Computed values

a-InGaZnO4 model prepared by cooling at 270 K/ps, In atom (bonded to 5 O; 3.57 Å from the defect) at interstitial H (charge +1; as a hydroxyl; nearest metals Zn at 2.6 Å, In at 2.6 Å, In at 2.7 Å, Ga at 3.4 Å and Ga at 3.4 Å) / HSE06 on r²SCAN geometries (remark: such values missed their lab check, which had only other elements; a learned potential made the glass; the sign means little, as η is near 1) / QCC C_Q for In-115: 219 MHz